Computed values

PBEsol run on Cu2ZnSnO4 (P-3m1) finished: ΔH_f = -0.88 eV per atom
PBE run on B1 HfN (remark: doubtful) finished: average Fermi velocity = 10.64 10⁵ m/s
r2SCAN run on IrPt7Si8 (Pm), -1.5% biaxial strain parallel to (100) finished: average volume per atom = 14.7 Å3/atom
PBE run on BiRuLa2O6 (R3), at 5 GPa finished: magnetic moment per atom = 0.10 Bohr magnetons per atom